According to DD-RSH-CAM, Rh at the Ga position (RhGa) in zinc blende gallium arsenide (remark: unreliable, as a larger cell changes the relaxation energy greatly) has a mean phonon energy ħω for electron capture at q = +1 of 17 meV.

According to transition-state theory on ωB97M-V//r2SCAN+rVV10, the reaction N-H* + Si(nBu)(OH)3 → N-Si(nBu)(OH)2* + H2O (Si(nBu)(OH)3 = butyltrihydroxysilane) on amorphous Si3N4 with 4.3 NH2 and 4.3 NH per nm² (1.16 nm² cell, gas at 10 Pa) (remark: r2SCAN+rVV10 missed its lab check on sticking probabilities; its edge-sharing tetrahedra may be unusually reactive; one patch of a glass that a learned potential made; the slab has a lower form; with estimated vibrations) has a log10 of the first-order rate constant for reaction of the adsorbed species, in s⁻¹, at 250 °C of -3.3.

At the DFT-r2SCAN level, oxygen trapped by the ruthenium vacancy in ruthenium monosilicide (RuSi) (space group Pm3̄m) (oxygen with 2 Si and 1 Ru in its coordination shell) shows a nearest O–Si separation of 1.76 Å, a nearest O–Ru separation of 2.14 Å and a distance from O to the nearest ideal Ru lattice site (vacant) of 1.12 Å.

At the r2SCAN+rVV10 level, tBuOH adsorbed on bare Ru(0001) (adsorbed as the whole molecule, 0.99 per square nanometre) shows an energy cost of deforming the surface to its adsorbed geometry of 0.04 eV, a deformation energy of the adsorbate of 0.05 eV, an adsorbate-surface interaction energy E_int at the adsorbed geometry of -1.19 eV and a nonlocal dispersion contribution to the adsorption energy of -0.47 eV.

According to DFT-r2SCAN, one boron atom captured by a single vacancy in rhodium metal (Rh) (space group Fm3̄m) (B adjacent to 5 Rh) has an energy quantum of the softest of the three localised boron vibrations with the host held fixed of 33 meV, an intermediate ħω of the three localized B modes in a rigid host lattice of 68 meV and a highest B vibrational frequency ħω in the rigid-lattice approximation of 68 meV.

At the DFT-PBEsol level, anatase TiO₂ co-doped with 1 Y and 1 P on Ti sites per 8 formula units (energetically preferred among the configurations studied, no residual stress, space group No. 8 (Cm), a ≤ b (ideal anatase host axes), monodomain at 0 K with strain held fixed) (remark: the same calculation in r2SCAN+rVV10 missed its lab check; the anatase cell is partly reconstructed) shows a large-signal permittivity along b over ±1 MV/cm of 36.0, a field-induced polarization at 1 MV/cm along the b axis, for the stiffer field polarity of 3.09 μC/cm², a stored energy density U under an electric field of 1 MV/cm in the less polarizable sense along b of 1.53 J/cm³, a b-axis polarization induced by a 1 MV/cm field of the softer polarity of 3.12 μC/cm² and a stored energy density at 1 MV/cm along the b axis for the softer field polarity of 1.55 J/cm³.

At the rev-vdW-DF2 level, O in place of one Si atom in the top plane of the Si-terminated hexagonal MoSi2(10-11) surface (off-site relaxation of O) (remark: this method missed its lab check on pure metals; metastable, as the impurity lies lower away from the site) shows an incorporation energy of O in place of Si (vs. gaseous H₂O less H₂ for O, crystalline Si for the removed atom) of 0.36 eV and an energy change on moving the impurity to this site from an equivalent site 4.5 Å below the surface of -2.56 eV.

According to ωB97X-D3(BJ), gaseous SiHCl⁺ (doublet, cation of: chlorosilylene) has a zero-point vibrational energy of 0.214 eV.